Computed values

A15 Nb3Pt (Pm-3n), Al substituting for Nb, 1 in 24 by DFT-r2SCAN -> substitution energy -0.53 eV
GeGa₂O₄ (Ama2, orthorhombic), H dopant on an O site (site 1 of 3), site fraction 1/24 by DFT-PBEsol -> substitution energy 4.29 eV
Sr₂CaCu₂ (P4/mbm, tetragonal), Y dopant on a Ca site, site fraction 1/6 by DFT-PBEsol -> substitution energy 0.29 eV
C15 ScIr2 (Fd-3m), Lu substituting for Sc, 1 in 8 by MACE-MPA-0 (machine-learned potential) -> substitution energy -0.29 eV
L12 AuCu3 (Pm-3m), Re substituting for Au, 1 in 8 by DFT-PBEsol -> substitution energy 1.88 eV
Hf₂TiSiC₄ (P3m1, trigonal), Ta dopant on a Ti site, site fraction 1/4 by MS-B86bl -> substitution energy 0.42 eV
InRhF₆ (R3̄, rhombohedral), Ni dopant on a Rh site, site fraction 1/4 by MS2 (remark: doubtful: it includes the strain energy of another functional's geometry) -> substitution energy 0.03 eV
Ni₁₃Al₃ (Amm2, orthorhombic), Pb dopant on an Al site (next to 2 Al and 10 Ni), site fraction 1/6 by MACE-MPA-0 (machine-learned potential) -> substitution energy 2.77 eV
Sn4S3Se2Te3 (Cm), Sb substituting for Sn (next to 3 S, 2 Se and 1 Te), 1 in 8 by DFT-PBEsol -> substitution energy 0.69 eV
Cu₂HgSnTe₄ (I4̄2m, tetragonal), Pb dopant on a Sn site, site fraction 1/4 by DFT-HSE06 (remark: doubtful: it includes the strain energy of another functional's geometry) -> substitution energy 0.62 eV
CaRuRhC2 (I-4m2), Ag substituting for Ru, 1 in 5 by TPSS (remark: doubtful: it includes the strain energy of another functional's geometry) -> substitution energy 2.05 eV
YRu2Ga2C (P4/mmm), Fe substituting for Ru, 1 in 8 by DFT-r2SCAN -> substitution energy 0.87 eV
YbZn₁₁ (I4₁/amd, tetragonal), Au dopant on a Zn site (site 1 of 3), site fraction 1/22 by MACE-MPA-0 (machine-learned potential) -> substitution energy -0.54 eV
NiAs-type AlP (P6₃/mmc, hexagonal), S dopant on a P site, site fraction 1/24 by optB86b-vdW (remark: doubtful: it includes the strain energy of another functional's geometry) -> substitution energy -1.39 eV
beta-InSe (P63/mmc), Te substituting for In, 1 in 16 by MACE-MPA-0+D3(BJ) (machine-learned potential) (remark: doubtful) -> substitution energy 1.91 eV
Cu2CdSiS2Te2 (C2), Cl substituting for Te, 1 in 8 by BEEF-vdW (remark: doubtful: it includes the strain energy of another functional's geometry) -> substitution energy 0.00 eV